At the SCAN level, Na2LiInI4 in I4/mmm shows a hole mass (harmonic mean over directions) of 0.245 m_e.
According to optB88-vdW, La2S2Se in Immm, orthorhombic (remark: doubtful) has a hole mass (harmonic mean over directions) of 0.922 m_e.
According to HSE06, Br3Cl2Cs2ISn2 in Amm2, orthorhombic has a hole mass (harmonic mean over directions) of 0.145 m_e.
At the TASK level, S2SeSr4Te in Cmmm, orthorhombic shows a hole mass (harmonic mean over directions) of 0.555 m_e.
At the TM level, MoW3S12 in P4 shows a hole mass (harmonic mean over directions) of 2.213 m_e.
According to LDA, NaLiMgTe2 in I-4m2 has a hole mass (harmonic mean over directions) of 0.577 m_e.
According to r2SCAN, BeHg3S2Se2 in Fmm2 has a hole mass (harmonic mean over directions) of 0.144 m_e, a highest zone-centre vibration of the computed cell of 518.6 cm⁻¹ and an energy of mixing from Be2SSe and Hg2SSe in the P-4m2 structure of 21.41 meV/atom.
According to N12, CaF6Mn in R-3m, rhombohedral (remark: doubtful) has a hole mass (harmonic mean over directions) of 4.896 m_e.
At the PBEsol level, Mg2Cd2Zn2Se5S in C2 shows a hole mass (harmonic mean over directions) of 0.323 m_e, a shear modulus (Hill average) of 18.63 GPa, a Young's modulus (Hill average) of 50.28 GPa, a highest zone-centre vibration of the computed cell of 327.9 cm⁻¹, an energy of mixing from MgCdZnS3 and MgCdZnSe3 in the Imm2 structure of -0.305 meV/atom and a Poisson's ratio (Hill average) of 0.350.
According to BEEF-vdW, HfTi2Pt4As4 in I-42m has a hole mass (harmonic mean over directions) of 0.460 m_e.
At the TASK level, Al2InP2Sb in Cm, monoclinic (remark: doubtful) shows a hole mass (harmonic mean over directions) of 0.276 m_e.
According to optPBE-vdW, BeHgMg2S3Te3Zn2 in P1, triclinic has a hole mass (harmonic mean over directions) of 0.354 m_e and an energy of mixing from Mg2BeHgZn2Te6 and Mg2BeHgZn2S6 in the C2 structure of 37.35 meV/atom.
According to TASK, NaRhS2 in P-3m1, trigonal has a hole mass (harmonic mean over directions) of 1.268 m_e.
According to mTASK, AsBe2Li2P in P-6m2, hexagonal has a hole mass (harmonic mean over directions) of 0.359 m_e.
According to PBEsol, Mg4Se5Zn in R3m, rhombohedral has a hole mass (harmonic mean over directions) of 0.452 m_e.
At the mTASK level, Sr2SeS5 in P1 shows a hole mass (harmonic mean over directions) of 0.851 m_e.
According to EV93, Ba2Cl6Sr in P-62m, hexagonal has a hole mass (harmonic mean over directions) of 1.466 m_e.
At the vdW-DF2 level, HIrSSe in R3m shows a hole mass (harmonic mean over directions) of 1.272 m_e, an elastic constant C11 of 119.0 GPa, an elastic constant C12 of 38.57 GPa, an elastic constant C13 of 13.92 GPa and an elastic constant C33 of 46.57 GPa.
According to optB88-vdW, FrI3Mg in P6_3/mmc, hexagonal has a hole mass (harmonic mean over directions) of 0.938 m_e.
According to LDA, Al2SeSi in I-42d, tetragonal has a hole mass (harmonic mean over directions) of 0.549 m_e, a shear modulus (Hill average) of 32.63 GPa, a Young's modulus (Hill average) of 84.03 GPa, an elastic constant C11 of 93.54 GPa and an elastic constant C12 of 53.76 GPa.
At the mBEEF level, CdMgSb4Si2 in I-4, tetragonal shows a hole mass (harmonic mean over directions) of 0.167 m_e.
According to TASK, Cs3AsS3 in R3m (remark: doubtful) has a hole mass (harmonic mean over directions) of 3.109 m_e.
At the PBEsol level, CsMg2RbSb2 in P4mm, tetragonal shows a hole mass (harmonic mean over directions) of 0.467 m_e, a shear modulus (Hill average) of 12.64 GPa, a Young's modulus (Hill average) of 31.39 GPa, an elastic constant C11 of 49.46 GPa and an elastic constant C12 of 7.06 GPa.
According to r2SCAN, Br2CaH4Se2 in C2/m, monoclinic has a hole mass (harmonic mean over directions) of 1.073 m_e.